Calculated properties

DFT (r2SCAN) gives tetragonal MoTeTi [#139] a shear modulus of 38 GPa and a Young's modulus of 102 GPa.
DFT (r2SCAN) gives monoclinic Cd<sub>2</sub>Cs<sub>2</sub>O<sub>3</sub> [#12] a formation energy of -1.24 eV per atom.